## monoclinic ZrO2 (P21/c), Y on Zr's site next to Y on Zr's site, charge 0
DFT-r2SCAN results
remark: such values missed their lab check
O 1s XPS binding energy shift from the pristine host (initial-state approximation, one atom 1.3 Å away from the defect center): -0.30 eV
O 1s XPS binding energy shift from the pristine host (initial-state approximation, one atom 2.0 Å away from the defect center): 2.29 eV
O 1s XPS binding energy shift from the pristine host (initial-state approximation, one atom 2.5 Å away from the defect center): -0.28 eV
O 1s XPS binding energy shift from the pristine host (initial-state approximation, one atom 2.8 Å away from the defect center): -0.16 eV
O 1s XPS binding energy shift from the pristine host (initial-state approximation, one atom 2.9 Å away from the defect center): -0.11 eV
O 1s XPS binding energy shift from the pristine host (initial-state approximation, one atom 3.0 Å away from the defect center): -0.13 eV

## monoclinic HfO<sub>2</sub> (P2<sub>1</sub>/c), (In<sub>Hf</sub>–S<sub>O</sub>) defect complex, charge 0, spin 1/2, on the O site with 3 Hf at a mean 2.08 Å, about C1 symmetry, nucleus: Hf with 7 O at 2.07 to 2.24 Å and 1 S at 2.82 Å, 2.82 Å from the atom with the most spin
r²SCAN on HSE06 geometries results
remark: this charge is never the stable one; the isotropic part lacks core polarization
A<sub>iso</sub>(¹⁷⁷Hf): -12.3 MHz
¹⁷⁷Hf anisotropic hyperfine parameter b (A∥ = a + 2b): 0.34 MHz

## GaAl3P4 (P-43m), interstitial As, an ordered alloy
r²SCAN with HSE06 band edges results
remark: a lower state may be missing; a further charge may be stable
lowest stable charge state: -1 e

## β-Si<sub>3</sub>N<sub>4</sub>(0001) slab terminated by 6.0 NH<sub>2</sub> and 6.0 NH per square nanometer of surface, C atom (in a molecule with no bond to the surface; bonded to 2 O and C) of intact adsorbed EtCOOH, 0.67 nm⁻² coverage
r²SCAN ΔSCF on r²SCAN+rVV10 geometries results
remark: not checked against measurements
initial-state part of the C 1s shift (relative to C bonded to 2 O and C in gaseous EtCOOH): -1.03 eV

## GaN (P6<sub>3</sub>mc), recoiling N atom, wurtzite phase, 20.6 eV PKA bonded to 4 Ga, 192 atoms, T = 0 K, launched ~3° off [10-10] and 59° off the vector to a bonded neighbor, aimed to miss the Ga atom 3.7 Å ahead by 0.5 Å, one MD run
r²SCAN molecular dynamics results
potential energy relative to the perfect crystal at 26.18 fs: 12.41 eV
potential energy relative to the perfect crystal at 38.98 fs: 15.34 eV
potential energy relative to the perfect crystal at 59.05 fs: 15.24 eV
potential energy relative to the perfect crystal at 87.85 fs: 16.31 eV
potential energy relative to the perfect crystal at 130.68 fs: 14.66 eV
potential energy relative to the perfect crystal at 195.51 fs: 14.98 eV

## amorphous In-Ga-Zn oxide (In:Ga:Zn = 1:3:6), O atom (neighbours Ga at 1.80 Å (which has 4 O), Zn at 1.92 Å (4 O), Zn at 1.94 Å (2 O); 3.05 Å from the defect) at an O vacancy holding one H (charge -1; as H on metal; the missing O was bonded to 1 Ga and 3 Zn; nearest metals Zn at 1.5 Å, Ga at 1.7 Å, Zn at 2.0 Å, Zn at 2.3 Å and Ga at 3.5 Å)
HSE06 on r²SCAN geometries results
remark: such values missed their lab check; a learned potential made the glass; metals trap two of the electrons, and in HSE06 such forms are almost never as stable as charge +1
C_Q(¹⁷O): 4.68 MHz
η<sub>Q</sub>: 0.61

## gas-phase reaction VCl3(NEt2) → VCl3 + NEt2
a collision-limit estimate on CCSD(T)//PBE0-D3(BJ) results
remark: not checked against measurements; the program warned about an electronic state
upper bound on log10(k∞/s⁻¹) at 200 °C: -13.3
upper bound on log10(k∞/s⁻¹) at 300 °C: -7.6
upper bound on log10(k∞/s⁻¹) at 400 °C: -3.6

## dangling bond of Si3≡Si• type near the Si(001)/HfO<sub>2</sub> interface, 0.6 Å into the Si from interface 1, the upper (001) face of Si against HfO2, total charge 0, reaction: Si• + HCl → Si-Cl + H
RPBE + transition-state theory with a kT/h prefactor results
remark: one path at one site in one model; the bonds that change differ from those named; the released atom ends up bonded, not free; more than one step, with one saddle converged; no saddle lies above both ends; not checked against measurements
log10 k_−1 (k_−1 in s⁻¹, reverse step, ZPE-corrected) at 125 °C: -0.8
log10 k_−1 (k_−1 in s⁻¹, reverse step, ZPE-corrected) at 400 °C: 5.0